Formula	System	Theory	Remark	Result
BaHI(001) [P4/nmm]/GaN(110) [F-43m]	-	r2SCAN+rVV10 with HSE06 band edges	-	valence band offset (BaHI relative to GaN) -0.01 eV; conduction band offset (BaHI relative to GaN) 0.48 eV
LaTe in contact with α-Ga₂O₃(0001)	-	r²SCAN	-	specific interfacial energy -2.62 J/m2
TiAl in contact with ZnSe(110)	-	r²SCAN	-	specific interfacial energy 0.15 J/m2
Al₂O₃(100) [C2/m] grown on BAs(110) [F-43m]	-	r2SCAN+rVV10	-	interface separation energy 0.30 J/m2; minimum interfacial distance 3.13 angstrom; potential step due to the interface dipole 0.04 eV
TaGe₂ in contact with InGaP₂(110)	-	r²SCAN	-	specific interfacial energy 1.01 J/m2
crystalline Al₃Tc/Al₂O₃ gate stack	-	r²SCAN	a learned potential made the glass; this method failed its lab check	effective workfunction Φ_eff 4.086 eV
Ni₂Si(100) [Pnma] grown on HfZrO₄(001) [P2₁] [ferroelectric hafnia (100)]	-	r2SCAN+rVV10	this method failed a lab check: work of separation	interface separation energy 1.81 J/m2
P4/mmm FePd(001) on P6/mmm YSi2(10-10)	-	r2SCAN+rVV10	-	interface separation energy 3.20 J/m2; minimum interfacial distance 2.31 angstrom; Φ(FePd) − Φ(YSi₂) -0.08 eV
BL ThSe₃	-	r2SCAN+rVV10	-	interlayer normal stiffness 41.9 GPa/nm; shear stiffness per unit area 15.2 GPa/nm; vdW gap between facing atomic planes 3.000 angstrom
In_Si at the TiSi(001)/Si(111) interface	1.95×10¹⁴ per cm²	r²SCAN	a nearly equal site gives another shift; the contact is strongly strained; an idealized interface; this method failed its lab check	substitutional impurity energy in the bulk of the silicon, referenced to the principal interfacial site 0.88 eV; energy at the substitutional site in the sixth Si atomic layer relative to the main interface site 0.83 eV; relative energy (Si site in the 3rd Si atomic layer vs. main interface site) 0.53 eV; energy at the substitutional site in the second Si atomic layer relative to the main interface site 0.00 eV; energy on the substitutional site in the first atomic layer of Si relative to the main interface site 0.10 eV; E(Si site, 2nd TiSi atomic layer) − E(main interface site) 0.21 eV
I4/mmm ZrAl3(001) on Fd-3m Co3O4(100)	-	r2SCAN+rVV10 with HSE06 band edges	this method failed a lab check: a barrier's change between two metals on one substrate	Φ_Bn 1.32 eV; Φ_Bp 1.88 eV
P-421c Pd4Se(100) on F-43m CdTe(110)	-	r2SCAN+rVV10 with HSE06 band edges	this method failed a lab check: a barrier's change between two metals on one substrate	Φ_Bn 0.27 eV; Φ_Bp 1.02 eV